Simulation summary

Calculations on Cu substituting for Zn in Zn2AlNO2 (Cmc21) (1 in 12) with SOGGA (remark: doubtful: it includes the strain energy of another functional's geometry) yield a substitution energy E_sub of 2.42 eV. Calculations on Mn substituting for Ga (site 1 of 2) in hexagonal Ga2S3 (P61) (1 in 12) with HSE06 hybrid DFT yield a substitution energy E_sub of 0.47 eV. With PET-OMat-S (machine-learned potential), we obtain for Sb_As in HfBaAs2O8 (P-3) (1 out of 6) a substitution energy E_sub of 0.89 eV. With MACE-MPA-0 (machine-learned potential), we obtain for Te_Si in chalcopyrite magnesium silicon arsenide (1 out of 8) a substitution energy E_sub of 1.74 eV. Calculations on Si substituting for Ge (5-fold site) in LaNiGe3 (I4mm) (1 in 15) with r2SCAN meta-GGA yield a substitution energy E_sub of -0.01 eV. With DFT (PBEsol), we obtain for C_P (site 2 of 2) in Al7P2As3Sb2 (R3m) (1 out of 8) a substitution energy E_sub of 2.13 eV. Calculations on Mo_Cr (site 2 of 2) in AuCr4GeC2 (P-6m2) (1 out of 16) with r2SCAN meta-GGA (remark: doubtful: the cells may be in different spin or electronic states, so their differences needn't come from the stated change) yield a substitution energy E_sub of -3.80 eV. Calculations on Si_Ga (site 3 of 3) in Ga7P6As (R3) (1 out of 14) with DFT (PBEsol) yield a substitution energy E_sub of 1.33 eV. Calculations on As substituting for Bi in BiInMn2O6 (R3) (1 in 4) with r2SCAN meta-GGA yield a substitution energy E_sub of 1.35 eV. With DFT (PBEsol), we obtain for Na substituting for Co in Co2B (I4/mcm) (1 in 16) a substitution energy E_sub of 3.41 eV. Calculations on Ag_Pd (site 4 of 4) in BiPd9Fe2 (P4/mmm) (1 out of 18) with r2SCAN+rVV10 (remark: doubtful: it includes the strain energy of another functional's geometry) yield a substitution energy E_sub of 0.45 eV. Calculations on Mn_Co in Ni9CoFe2 (P4/mmm) (1 out of 4) with MACE-MPA-0 (machine-learned potential) yield a substitution energy E_sub of -0.63 eV. With r2SCAN+rVV10, we obtain for Si_Ge in germanium disulphide (P42/nmc) (1 out of 8) (remark: doubtful: it includes the strain energy of another functional's geometry) a substitution energy E_sub of -0.96 eV. Calculations on Nb_Al in L12 titanium trialuminide (1 out of 24) with vdW-DF2 (remark: doubtful: it includes the strain energy of another functional's geometry) yield a substitution energy E_sub of 0.00 eV. Calculations on S_P (site 2 of 2) in Al6P2As3Sb (Pm) (1 out of 8) with r2SCAN meta-GGA yield a substitution energy E_sub of 0.53 eV. Calculations on Hg substituting for Cd in Na2CdSTe (P3m1) (1 in 9) with HSE06 hybrid DFT yield a substitution energy E_sub of 0.73 eV. With WC, we obtain for vanadium replacing Si in wurtzite carborundum (1 out of 18) (remark: doubtful: it includes the strain energy of another functional's geometry) a substitution energy E_sub of 2.38 eV. Calculations on Zn_Hg in SnHgCu2S4 (I-42m) (1 out of 4) with HSE06 hybrid DFT (remark: doubtful: it includes the strain energy of another functional's geometry) yield a substitution energy E_sub of -1.33 eV. Calculations on Te_S (6-fold site) in Mg2BaS3 (Immm) (1 out of 27) with PET-OMAD-S+D3(BJ) (machine-learned potential) yield a substitution energy E_sub of 1.65 eV. Calculations on Mn_Cu in Cu2Ni3La (P6/mmm) (1 out of 12) with DFT (PBEsol) yield a substitution energy E_sub of 0.55 eV. With HSE06 hybrid DFT, we obtain for Nb substituting for V in SrVO3 (P21/m) (1 in 6) a substitution energy E_sub of 0.64 eV. Calculations on Zn_Ga in digallium tetraiodide (C2/m) (1 out of 8) with SevenNet-0 (machine-learned potential) (remark: doubtful: it includes the strain energy of another functional's geometry) yield a substitution energy E_sub of 0.16 eV. Calculations on Zn replacing B in tetragonal CuHg2BSe4 (I-4) (1 in 5) with r2SCAN meta-GGA yield a substitution energy E_sub of -1.03 eV. With DFT (PBEsol), we obtain for Cl_O (site 1 of 4) in monazite lanthanum chromate(V) (1 out of 16) a substitution energy E_sub of 1.89 eV. With HSE06 hybrid DFT, we obtain for As_C (5-fold site) in rhombohedral tetraaluminium tricarbide (1 out of 27) a substitution energy E_sub of 3.11 eV. Calculations on Co_W in tetragonal tungstia (P4/ncc) (1 out of 8) with r2SCAN meta-GGA yield a substitution energy E_sub of 9.15 eV. With DFT-LDA, we obtain for Ir_Si (site 1 of 2) in keatite (silicon(IV) oxide) (P43212) (1 out of 12) (remark: doubtful: it includes the strain energy of another functional's geometry) a substitution energy E_sub of 10.27 eV. With r2SCAN meta-GGA, we obtain for Al substituting for Si in Cu2FeSiSe4 (Fmm2) (1 in 4) a substitution energy E_sub of -1.08 eV. Calculations on Al_Si (site 2 of 4) in RuSi4P4 (P1) (1 out of 16) with r2SCAN+rVV10 yield a substitution energy E_sub of 0.81 eV. With OFR2, we obtain for Mg_Sn in chalcopyrite-type zinc tin diphosphide (1 out of 10) (remark: doubtful: it includes the strain energy of another functional's geometry) a substitution energy E_sub of 0.69 eV. With HSE06 hybrid DFT, we obtain for Pb_Sn in Sn2KI5 (Fmmm) (1 out of 8) a substitution energy E_sub of -0.62 eV. With SevenNet-0 (machine-learned potential), we obtain for As_Se (site 2 of 9) in a sheet of Sn4HfSSe9 (1 out of 18) a substitution energy E_sub of 1.27 eV.